Computed values

PtO2 (space group Pa-3), (001) surface, 7.4 Å film | DFT-PBEsol | surface energy 1.58 J/m²